Relaxed structures from a DFT study of these cases:
- a Ga dangling bond (backed by three N) with added SH near the interface of Si3N4 on the polar faces of GaN
- a Ga dangling bond (backed by three N) near the interface of Si3N4 on the polar faces of GaN

They can include metastable forms and reference structures, such as a clean host or a free molecule. Learned potentials proposed many of the starting structures, and made any amorphous part.

A periodic cell (Ga75H21N146SSi50, charge +2), relaxed in HSE06:
293
Lattice="11.4786 0 0 -0.4415 11.4701 0 -0.2932 -0.2245 23.9293" pbc="T T T"
H 7.227 10.31 0.025
N 10.161 1.239 0.45
N 0.028 6.639 0.541
N 9.182 4.412 0.688
N 6.992 1.975 0.81
N 3.839 2.725 0.844
N 0.759 3.577 0.841
N 6.131 4.992 0.768
N 2.168 8.869 0.825
N 10.538 9.646 0.779
N 4.301 11.102 0.783
N 1.685 0.451 0.898
N 3.052 5.786 0.91
N 8.303 7.365 0.926
N 5.265 8.089 0.892
N 7.414 10.411 1.01
Ga 8.735 2.51 1.258
Ga 10.129 7.851 1.347
Ga 9.227 10.977 1.315
Ga 0.385 1.703 1.371
Ga 5.696 3.183 1.414
Ga 10.946 4.888 1.419
Ga 4.767 6.277 1.416
Ga 1.767 7.05 1.366
Ga 0.836 10.179 1.385
Ga 6.533 0.281 1.453
Ga 3.393 0.916 1.466
Ga 2.575 4.078 1.473
Ga 7.849 5.573 1.46
Ga 3.919 9.347 1.491
Ga 7 8.623 1.56
N 0.355 1.751 3.339
N 8.799 2.515 3.268
N 10.967 4.843 3.335
N 1.692 7.097 3.343
N 10.108 7.853 3.306
N 9.221 10.945 3.29
N 6.536 0.204 3.402
N 3.478 0.957 3.409
N 5.656 3.27 3.371
N 2.572 4.011 3.408
N 7.878 5.558 3.377
N 4.815 6.324 3.379
N 3.913 9.372 3.407
N 0.817 10.133 3.354
N 7.005 8.619 3.461
Ga 1.684 0.46 3.981
Ga 10.087 1.242 3.984
Ga 7.017 2.004 3.951
Ga 3.906 2.744 4.028
Ga 0.8 3.523 3.991
Ga 9.212 4.276 3.98
Ga 6.107 5.039 4.014
Ga 3.026 5.818 3.976
Ga -0.053 6.61 4.012
Ga 8.354 7.342 4.012
Ga 2.127 8.868 4.009
Ga 10.527 9.653 3.964
Ga 7.459 10.432 4
Ga 5.234 8.091 4.05
Ga 4.35 11.162 4.053
N 10.093 1.229 5.945
N 7.016 1.993 5.922
N 0.811 3.522 5.942
N 9.22 4.281 5.932
N 3.027 5.815 5.937
N 10.528 9.65 5.92
N 1.693 0.463 5.956
N 3.907 2.751 5.981
N 6.121 5.043 5.955
N -0.061 6.589 5.957
N 8.349 7.348 5.952
N 5.234 8.096 5.983
N 2.135 8.874 5.953
N 7.461 10.417 5.952
N 4.351 11.163 5.998
Ga 6.573 0.215 6.578
Ga 3.455 0.969 6.605
Ga 0.377 1.745 6.593
Ga 8.768 2.5 6.576
Ga 5.689 3.253 6.569
Ga 2.576 4.039 6.579
Ga 10.983 4.798 6.584
Ga 7.89 5.56 6.556
Ga 4.787 6.303 6.591
Ga 1.716 7.089 6.586
Ga 10.107 7.881 6.589
Ga 7.011 8.627 6.563
Ga 3.899 9.366 6.588
Ga 0.81 10.145 6.585
Ga 9.223 10.916 6.594
N 6.571 0.199 8.548
N 8.765 2.504 8.536
N 5.694 3.247 8.524
N 2.577 4.038 8.54
N 11 4.797 8.54
N 7.889 5.571 8.496
N 4.793 6.286 8.542
N 1.724 7.089 8.532
N 10.114 7.902 8.542
N 7.004 8.629 8.51
N 3.898 9.343 8.527
N 0.816 10.131 8.549
N 3.463 0.967 8.584
N 0.382 1.748 8.563
N 9.228 10.914 8.56
Ga 3.918 2.793 9.137
Ga 9.214 4.309 9.118
Ga 6.141 5.028 9.143
Ga -0.047 6.606 9.134
Ga 8.342 7.358 9.11
Ga 5.244 8.079 9.126
Ga 4.355 11.109 9.116
Ga 1.672 0.433 9.177
Ga 10.091 1.234 9.175
Ga 7.005 1.984 9.17
Ga 0.84 3.523 9.223
Ga 3.02 5.812 9.199
Ga 2.139 8.861 9.199
Ga 7.462 10.392 9.162
Ga 10.551 9.671 9.256
N 9.212 4.345 11.047
N 8.353 7.38 11.03
N 1.683 0.408 11.145
N 10.076 1.248 11.125
N 3.926 2.803 11.104
N 6.158 4.987 11.101
N -0.051 6.639 11.058
N 5.263 8.038 11.058
N 7.449 10.391 11.146
N 4.331 11.048 11.076
N 7.004 1.958 11.171
N 0.849 3.533 11.239
N 3.019 5.811 11.167
N 2.142 8.839 11.157
N 10.558 9.735 11.3
Ga 3.484 0.956 11.444
Ga 6.511 0.155 11.649
Ga 10.972 4.876 11.648
Ga 8.799 2.574 11.688
Ga 7.886 5.628 11.701
Ga 4.821 6.258 11.709
Ga 10.093 7.893 11.73
Ga 7.005 8.581 11.694
Ga 0.372 1.709 11.818
Ga 5.69 3.235 11.757
Ga 1.676 7.068 11.826
Ga 3.922 9.217 11.783
Ga 9.15 10.997 11.826
Ga 2.622 4.059 11.902
Ga 0.919 10.105 11.954
H 0.284 1.477 13.368
N 8.971 2.964 13.54
N 6.124 -0.09 13.583
N 10.797 5.219 13.585
N 8.077 5.783 13.625
N 5.09 6.081 13.613
N 9.973 7.821 13.632
N 6.963 8.305 13.594
H 5.009 10.61 13.62
S 3.47 1.192 13.676
N 4.02 8.6 13.672
N 1.385 7.167 13.751
H 2.8 11.322 13.837
N 9.045 -0.002 13.949
N 5.631 3.159 13.903
N 3.016 4.276 13.856
H -0.022 4.551 14.006
N 1.554 9.844 13.97
H 6.606 3.405 14.095
Si 9.163 4.588 14.073
Si 8.374 7.429 14.155
Si 5.433 7.677 14.178
Si -0.232 6.856 14.275
Si 4.638 4.651 14.397
Si 2.457 8.367 14.449
H 0.483 2.662 14.474
H 9.358 10.972 14.475
Si 5.548 1.349 14.603
Si 8.86 1.723 14.688
Si 7.023 11.158 14.691
N 7.253 1.362 15.191
N 0.56 3.42 15.155
Si 2.153 3.973 15.319
Si 0.855 10.571 15.296
N 1.497 0.78 15.62
N 9.205 4.334 15.739
N 10.639 10.639 15.715
N 10.098 1.847 15.914
N 5.68 7.665 15.898
N 8.453 7.852 15.866
N 4.704 0.5 16.015
N 3.308 2.797 15.968
N -0.405 6.795 16.024
N 6.603 10.181 15.981
N 4.724 4.839 16.129
Si 10.611 3.472 16.176
N 2.817 8.05 16.174
Si -0.138 0.792 16.334
Si 3.018 1.175 16.335
H 9.037 5.116 16.356
N 1.946 5.294 16.432
Si 7.027 8.573 16.462
Si 9.788 7.581 16.913
Si 4.379 7.947 16.906
N 1.257 9.987 16.915
Si 4.572 3.378 17.047
Si 5.291 10.868 16.992
H 6.427 2.064 17.104
Si 3.443 5.429 17.228
Si 0.47 5.773 17.175
Si -0.384 10.183 17.337
N 4.237 9.587 17.546
N 11.069 4.217 17.619
Si 2.5 9.15 17.614
N 5.7 2.36 17.755
H 6.808 6.047 17.853
N -0.15 0.305 18.043
N 2.57 1.368 17.969
N 10.271 8.907 17.964
N 9.396 6.425 18.104
N 4.071 6.719 18.119
N 6.865 0.13 18.214
N 3.493 4.021 18.225
N 7.07 8.762 18.174
H 1.876 0.702 18.287
N 0.592 6.76 18.603
H 8.731 2.144 18.724
Si 7.925 5.988 18.811
Si 7.374 10.352 18.909
Si 2.671 2.74 18.983
N 9.656 2.207 19.135
Si 10.062 3.889 19.063
Si 5.912 1.272 19.201
N 8.356 4.422 19.348
N 2.111 8.845 19.347
Si 10.559 6.516 19.394
Si 10.355 0.681 19.46
N 8.974 10.668 19.531
Si 6.498 8.117 19.742
Si 10.1 9.292 19.667
Si 4.274 6.288 19.844
N 4.983 -0.068 19.968
N 1.304 3.035 19.995
Si 1.596 7.27 19.952
N 3.839 2.29 20.122
N 10.934 4.978 20.085
N 5.419 4.9 20.172
N 2.56 5.861 20.271
N 7.493 6.849 20.264
N 9.889 7.769 20.34
N 4.891 7.924 20.296
N 6.636 9.746 20.337
N 6.407 2.483 20.39
N 2.137 0.325 20.509
Si 7.12 4.048 20.454
Si 1.124 4.666 20.629
N -0.024 9.887 20.6
Si 1.719 10.066 20.582
Si 3.771 0.726 20.81
Si 4.904 3.365 20.781
Si 4.783 9.736 20.823
Si 1.127 1.595 21.074
H -0.383 10.696 21.121
N 10.99 0.93 21.16
Si 8.685 7.365 21.489
H 0.155 8.224 21.512
N 0.695 7.361 21.557
N 3.139 9.899 21.675
Si 7.263 10.091 21.933
N 8.367 0.279 22.165
N 7.36 4.311 22.184
N 0.777 4.832 22.336
N 8.194 8.737 22.336
N 4.513 3.641 22.427
N 9.544 6.021 22.368
N 5.529 10.15 22.415
H 7.566 0.817 22.514
N 4.072 0.945 22.481
Si 9.802 1.258 22.523
N 10.12 3.034 22.53
N 1.671 2.296 22.556
H 5.48 6.119 22.561
Si -0.172 6.237 22.653
Si 8.969 4.397 22.848
Si 5.786 4.728 22.952
Si 4.055 10.837 22.966
Si 3.428 2.409 23.057
Si 0.37 3.353 23.05
H 1.933 8.642 23.735
H 10.169 9.4 23.691
H 7.956 7.302 23.847
H 5.015 7.92 23.804

A periodic cell (Ga75H21N146SSi50, charge +1, net moment 1 μB), relaxed in HSE06:
293
Lattice="11.4786 0 0 -0.4415 11.4701 0 -0.2932 -0.2245 23.9293" pbc="T T T"
H 7.234 10.308 0.027
N 10.161 1.238 0.451
N 0.03 6.637 0.54
N 9.184 4.411 0.689
N 6.995 1.974 0.815
N 3.841 2.721 0.846
N 0.762 3.574 0.84
N 6.134 4.991 0.771
N 2.169 8.866 0.832
N 10.54 9.643 0.786
N 4.304 11.099 0.782
N 1.688 0.441 0.857
N 3.058 5.783 0.876
N 8.307 7.364 0.929
N 5.267 8.086 0.896
N 7.417 10.41 1.012
Ga 8.739 2.508 1.258
Ga 10.136 7.848 1.349
Ga 9.231 10.976 1.317
Ga 0.406 1.688 1.363
Ga 5.693 3.18 1.413
Ga 10.951 4.884 1.417
Ga 4.753 6.272 1.416
Ga 1.784 7.037 1.361
Ga 0.843 10.19 1.388
Ga 6.532 0.279 1.452
Ga 3.376 0.909 1.459
Ga 2.584 4.093 1.468
Ga 7.849 5.571 1.461
Ga 3.919 9.345 1.491
Ga 7.001 8.621 1.561
N 0.357 1.749 3.338
N 8.801 2.514 3.27
N 10.969 4.841 3.336
N 1.693 7.095 3.345
N 10.109 7.852 3.309
N 9.222 10.944 3.294
N 6.537 0.202 3.403
N 3.479 0.955 3.408
N 5.657 3.268 3.372
N 2.573 4.008 3.408
N 7.88 5.556 3.379
N 4.819 6.324 3.383
N 3.914 9.37 3.409
N 0.817 10.13 3.361
N 7.007 8.618 3.463
Ga 7.018 2.003 3.95
Ga 1.685 0.458 3.978
Ga 10.092 1.243 3.983
Ga 3.904 2.742 4.025
Ga 0.804 3.52 3.988
Ga 9.215 4.276 3.98
Ga 6.107 5.039 4.015
Ga 3.027 5.816 3.972
Ga -0.048 6.608 4.012
Ga 8.356 7.341 4.012
Ga 2.125 8.864 4.009
Ga 10.531 9.651 3.965
Ga 7.46 10.432 4.001
Ga 5.234 8.088 4.051
Ga 4.348 11.162 4.051
N 10.093 1.229 5.947
N 7.016 1.992 5.923
N 0.811 3.522 5.942
N 9.22 4.281 5.933
N 3.027 5.814 5.938
N 10.528 9.649 5.923
N 1.693 0.463 5.957
N 3.908 2.75 5.981
N 6.122 5.041 5.956
N -0.061 6.588 5.959
N 8.349 7.348 5.953
N 5.234 8.096 5.985
N 2.136 8.873 5.955
N 7.461 10.417 5.954
N 4.351 11.162 5.998
Ga 6.572 0.214 6.58
Ga 3.455 0.969 6.605
Ga 0.378 1.745 6.593
Ga 8.768 2.5 6.577
Ga 5.688 3.253 6.57
Ga 2.576 4.038 6.578
Ga 10.984 4.797 6.585
Ga 7.89 5.56 6.558
Ga 4.787 6.303 6.592
Ga 1.717 7.088 6.587
Ga 10.107 7.88 6.591
Ga 7.01 8.627 6.565
Ga 3.899 9.366 6.59
Ga 0.811 10.145 6.585
Ga 9.223 10.915 6.595
N 6.569 0.2 8.55
N 8.763 2.504 8.537
N 5.693 3.247 8.525
N 2.576 4.038 8.54
N 10.999 4.798 8.541
N 7.888 5.571 8.497
N 4.791 6.287 8.542
N 1.724 7.089 8.533
N 10.113 7.903 8.543
N 7.004 8.629 8.511
N 3.897 9.344 8.528
N 0.815 10.132 8.55
N 3.462 0.968 8.582
N 0.382 1.748 8.564
N 9.226 10.914 8.561
Ga 3.917 2.793 9.141
Ga 9.213 4.31 9.121
Ga 6.139 5.029 9.149
Ga -0.046 6.607 9.137
Ga 8.341 7.358 9.114
Ga 5.242 8.079 9.131
Ga 4.352 11.111 9.122
Ga 1.673 0.433 9.181
Ga 10.09 1.234 9.176
Ga 7.003 1.985 9.174
Ga 0.84 3.524 9.225
Ga 3.019 5.811 9.206
Ga 2.139 8.861 9.205
Ga 7.46 10.392 9.165
Ga 10.552 9.672 9.259
N 9.21 4.347 11.048
N 8.351 7.382 11.031
N 1.683 0.41 11.146
N 10.074 1.248 11.125
N 3.925 2.803 11.103
N 6.154 4.989 11.103
N -0.052 6.642 11.059
N 5.26 8.04 11.059
N 7.446 10.392 11.146
N 4.327 11.054 11.08
N 7.003 1.96 11.174
N 0.845 3.533 11.238
N 3.013 5.809 11.168
N 2.141 8.841 11.158
N 10.558 9.738 11.299
Ga 3.481 0.962 11.455
Ga 6.508 0.155 11.652
Ga 8.798 2.576 11.69
Ga 10.971 4.879 11.65
Ga 7.882 5.631 11.71
Ga 4.813 6.26 11.724
Ga 10.092 7.896 11.735
Ga 7.002 8.58 11.701
Ga 0.371 1.71 11.817
Ga 5.688 3.238 11.764
Ga 1.676 7.069 11.835
Ga 3.921 9.219 11.795
Ga 9.148 10.995 11.826
Ga 2.62 4.058 11.914
Ga 0.922 10.105 11.966
H 0.284 1.478 13.367
N 8.981 2.964 13.541
N 6.121 -0.097 13.584
N 10.799 5.226 13.585
N 8.086 5.785 13.624
N 5.071 6.09 13.613
N 9.976 7.838 13.635
N 6.966 8.311 13.598
H 5.008 10.598 13.625
S 3.473 1.206 13.688
N 4.028 8.637 13.678
N 1.389 7.175 13.752
N 9.045 -0.004 13.947
N 5.627 3.159 13.909
N 3.008 4.223 13.855
H 2.797 11.338 13.865
H -0.018 4.563 14.004
N 1.554 9.863 13.965
H 6.597 3.418 14.11
Si 9.165 4.593 14.071
Si 8.377 7.43 14.15
Si 5.425 7.674 14.171
Si -0.226 6.872 14.27
Si 4.619 4.668 14.377
Si 2.463 8.379 14.441
H 0.469 2.662 14.467
H 9.357 10.969 14.472
Si 5.553 1.343 14.601
Si 8.86 1.721 14.685
Si 7.022 11.15 14.689
N 7.254 1.357 15.188
N 0.546 3.417 15.152
Si 2.133 3.983 15.295
Si 0.849 10.575 15.289
N 1.488 0.784 15.618
N 9.198 4.333 15.738
N 10.635 10.639 15.719
N 10.091 1.843 15.919
N 5.678 7.663 15.895
N 8.453 7.852 15.866
N 4.7 0.502 16.02
N 3.275 2.798 16.017
N -0.408 6.798 16.021
N 6.602 10.182 15.984
N 4.718 4.83 16.114
Si 10.602 3.471 16.174
N 2.815 8.053 16.17
Si -0.141 0.791 16.337
Si 3.013 1.144 16.343
H 9.033 5.119 16.352
N 1.938 5.293 16.419
Si 7.024 8.569 16.457
Si 9.786 7.583 16.91
Si 4.377 7.949 16.899
N 1.261 9.994 16.912
Si 5.287 10.864 16.995
H 6.449 2.072 17.104
Si 4.603 3.388 17.053
Si 3.438 5.428 17.209
Si 0.466 5.774 17.168
Si -0.379 10.183 17.337
N 11.065 4.216 17.614
Si 2.505 9.151 17.606
N 4.242 9.583 17.555
N 5.731 2.38 17.759
H 6.807 6.049 17.852
N -0.147 0.306 18.047
N 2.572 1.356 17.974
N 10.275 8.907 17.964
N 9.396 6.427 18.102
N 4.068 6.71 18.11
N 6.87 0.132 18.213
N 3.482 4.004 18.197
N 7.074 8.761 18.172
H 1.859 0.703 18.281
N 0.591 6.756 18.598
H 8.73 2.141 18.724
Si 7.926 5.989 18.809
Si 7.375 10.35 18.906
Si 2.669 2.729 18.98
N 9.655 2.207 19.135
Si 10.06 3.89 19.059
Si 5.923 1.276 19.201
N 8.354 4.422 19.345
N 2.108 8.844 19.343
Si 10.559 6.515 19.391
Si 10.357 0.681 19.462
N 8.975 10.667 19.531
Si 6.498 8.116 19.738
Si 10.102 9.292 19.666
Si 4.273 6.286 19.838
Si 1.597 7.267 19.946
N 4.986 -0.062 19.966
N 1.3 3.032 19.985
N 3.838 2.296 20.122
N 10.93 4.977 20.08
N 5.417 4.896 20.167
N 2.559 5.856 20.262
N 7.493 6.848 20.262
N 9.889 7.769 20.338
N 4.891 7.922 20.289
N 6.636 9.745 20.334
N 6.41 2.482 20.397
N 2.139 0.326 20.512
Si 7.116 4.052 20.454
Si 1.119 4.662 20.626
N -0.023 9.888 20.599
Si 1.721 10.066 20.579
Si 3.773 0.73 20.809
Si 4.906 3.364 20.786
Si 4.784 9.739 20.817
Si 1.13 1.597 21.076
H -0.381 10.695 21.123
N 10.992 0.931 21.162
Si 8.686 7.365 21.487
H 0.158 8.222 21.507
N 0.697 7.359 21.553
N 3.143 9.899 21.67
Si 7.262 10.09 21.931
N 8.369 0.278 22.164
N 7.361 4.314 22.184
N 0.771 4.832 22.329
N 8.194 8.736 22.333
N 4.517 3.64 22.43
N 9.545 6.023 22.367
N 5.529 10.151 22.411
H 7.568 0.817 22.509
N 4.076 0.947 22.48
Si 9.804 1.258 22.527
N 1.678 2.308 22.548
N 10.12 3.033 22.53
H 5.485 6.119 22.563
Si -0.17 6.236 22.652
Si 8.97 4.397 22.848
Si 5.787 4.728 22.956
Si 4.055 10.838 22.965
Si 3.427 2.41 23.059
Si 0.376 3.355 23.051
H 1.933 8.643 23.742
H 10.178 9.402 23.697
H 5.014 7.915 23.808
H 7.961 7.3 23.851
